Formula	Space group	Case	Method	Result
WHfTe$_8$	P422	-	MACE-MPA-0 (machine-learned potential)	bulk modulus B 36 GPa
Ta$_2$PdS$_5$Se	Cm	2D sheet, 1L	LDA	ΔH$_f$ -0.96 eV/atom